Task: estimate the DFT (r2SCAN) result for Hf3SnO8 [P1].
Answer: total magnetic moment per atom 0.00 μ_B/atom

Q: What does DFT (r2SCAN) give for Ba3GaO [Pm-3m]?
A: The total magnetic moment per atom is 0.15 μ_B/atom.

Task: estimate the optB86b-vdW result for (NO2)8BiSb7F48 [Immm].
Answer: total magnetic moment per atom 0.00 μ_B/atom

Q: What does DFT (r2SCAN) give for Ba3Sn2 [R-3] (remark: the magnetic order is undecided)?
A: The total magnetic moment per atom is 0.06 μ_B/atom.